Computed values

PBEsol on HSE06 geometries run on HfO2 in Pca21, Ta on Hf's site, charge -1, spin 1, about C1 symmetry, nucleus: O with 2 Hf at 2.01 to 2.07 Å and 1 Ta at 2.18 Å, 2.18 Å from the atom with the most spin (remark: the electron may be partly the host's own) finished: isotropic ¹⁷O hyperfine coupling a = 0.31 MHz, axial ¹⁷O hyperfine coupling b (A∥ = a + 2b) = 1.28 MHz, quadrupole coupling eQVzz/h of ¹⁷O = 1.75 MHz, net spin on the atom (in its Voronoi cell) = 0.071 electrons
DFT-HSE06 run on monoclinic ZrO2 in P21/c, Nb on Zr's site next to interstitial H, charge +1, spin 1/2, about C1 symmetry, nucleus: O with 1 Nb at 2.08 Å and 3 Zr at 2.17 to 2.27 Å, 2.08 Å from the atom with the most spin finished: isotropic ¹⁷O hyperfine coupling a = -0.64 MHz, axial ¹⁷O hyperfine coupling b (A∥ = a + 2b) = -6.61 MHz, quadrupole coupling eQVzz/h of ¹⁷O = -1.28 MHz, field-gradient asymmetry η = 0.66, net spin on the atom (in its Voronoi cell) = 0.048 electrons, net p spin on the atom (in its PAW sphere) = 0.019 electrons
r²SCAN on HSE06 geometries run on theta-Al2O3, substitutional magnesium impurity at the aluminum site complexed with a substitutional magnesium impurity at the aluminum site, charge +1, spin 3/2, on the Al site with 4 O at a mean 1.77 Å and the Al site with 6 O at a mean 1.93 Å, about C1 symmetry, nucleus: O with 2 Al at 1.82 to 1.92 Å and 1 Mg at 1.93 Å, 2.97 Å from the atom with the most spin (remark: in a test radical the isotropic part was over 25% off the all-electron value) finished: isotropic ¹⁷O hyperfine coupling a = -28.6 MHz, axial ¹⁷O hyperfine coupling b (A∥ = a + 2b) = -29.7 MHz
DD-PBE0 on HSE06 geometries run on HfZrO4 in Pc, monoclinic, substitutional aluminum impurity at the zirconium site complexed with a substitutional scandium impurity at the hafnium site, polar orthorhombic phase, Hf and Zr in alternate (001) planes, charge -1, spin 1/2, about C1 symmetry, nucleus: O with 1 Al at 1.94 Å, 1 Sc at 2.41 Å and 1 Zr at 2.41 Å, with the most spin (remark: this charge is never the stable one) finished: isotropic ¹⁷O hyperfine coupling a = -46.9 MHz, axial ¹⁷O hyperfine coupling b (A∥ = a + 2b) = -125 MHz, quadrupole coupling eQVzz/h of ¹⁷O = -13.7 MHz, net spin on the atom (in its Voronoi cell) = 0.838 electrons